We ran r²SCAN+D4 on C$_5$H$_7$N$_{11}$O$_6$ [P$\bar{1}$, No. 2] (under 2 GPa pressure) (remark: doubtful) and found that its m$_h$* (harmonic average over directions) is 8.957 m_0.
When Fe$_4$Pt$_3$Pd$_2$ [C2/m, No. 12] is calculated with HSE, the calculated band gap E$_g$ is 0.00 eV.
We ran MS-PBEl on RbAgBr3 [I4/m] and found that its N(E) within ~0.2 eV of E$_F$ is 0.215 states/eV per atom.
When La3Fe2Ge4 [C2/m] is calculated with BEEF-vdW, the net magnetization is 0.13 μB per atom.
When AgCuAl$_2$S$_4$ [I$\bar{4}$2m, No. 121] (+1.5% (001) biaxial strain) is calculated with r²SCAN, the effective mass of electrons is 0.25 m_0.
We ran GGA-PBEsol on Ti$_3$Ir [P4/mmm, No. 123] and found that its softest optical mode frequency at q = 0 (negative if unstable) is 152.3 1/cm.
We ran GGA-PBEsol on Gd$_4$PtHg$_2$Ga [Pmmm, No. 47] and found that its softest optical mode frequency at q = 0 (negative if unstable) is 14.02 1/cm.
When HfRuGe [Pnma] (+1% biaxial strain in the (100) plane) is calculated with SOGGA, the calculated band gap E$_g$ is 0.00 eV.
When MoIr8 [I4/mmm] is calculated with vdW-DF-cx, the calculated band gap E$_g$ is 0.00 eV.
We ran GGA-PBEsol on Ce$_2$AgAuSi$_2$ [P3m1, No. 156] (-4.5% uniaxial deformation along [1$\bar{1}$00]) and found that its net magnetization is 0.29 μB per atom.
We ran GGA-PBEsol on Nb2PtCo3 [R-3m] (-1% uniaxial strain along [1-100]) and found that its V/N is 13.2 Å3/atom.
We ran r²SCAN on KRhSe2 [R-3m] (-1% uniaxial strain along [0001]) and found that its V/N is 22.7 Å3/atom.
When Cd3Y4Fe2 [P2/m] (spins ferromagnetic) is calculated with r²SCAN, the net magnetization is 0.34 μB per atom.
When Au3In2 [P-3m1] is calculated with RPA@r²SCAN, the E$_{form}$ is -0.15 eV atom⁻¹.
We ran PBEsol+D3(BJ) on PbZn5S4Te2 [R3] and found that its V/N is 23.2 Å3/atom.
When NbSn$_2$ [I4/mmm, No. 139] is calculated with PET-MAD-S 1.6 (machine-learned potential), the ΔE (vs. Fddd phase) is 113.7 meV atom⁻¹.
When Ba$_2$SO [Pnnm, No. 58] is calculated with SevenNet-l3i5 (machine-learned potential), the V/N is 28.1 Å3/atom.
When AlYCu$_2$ [Fm$\bar{3}$m, No. 225] is calculated with r²SCAN (remark: without LO-TO splitting), the highest phonon wavenumber at q = 0 (without LO–TO splitting) is 244 1/cm.
We ran GGA-PBEsol on SnMgS$_2$ [I$\bar{4}$2d, No. 122] and found that its softest optical mode frequency at q = 0 (negative if unstable) is -52.88 1/cm.
When IrSF [P3m1] is calculated with r²SCAN+rVV10, the m$_h$* (harmonic average over directions) is 0.914 m_0.
When Ru$_3$GaC [Pm$\bar{3}$m, No. 221] is calculated with AM05, the V/N is 12.5 Å3/atom.
When Mn8O [Fm-3m] is calculated with r²SCAN (remark: doubtful: the cell isn't fully relaxed), the V/N is 13.9 Å3/atom.
We ran r²SCAN on SrTiNiAs$_2$ [I$\bar{4}$m2, No. 119] (in the SrVNiAs$_2$ lattice) and found that its calculated band gap E$_g$ is 0.00 eV.
We ran HLE16 on Na$_4$Li$_4$HfSnO$_8$ [P$\bar{1}$, No. 2] and found that its calculated smallest direct gap is 3.693 eV.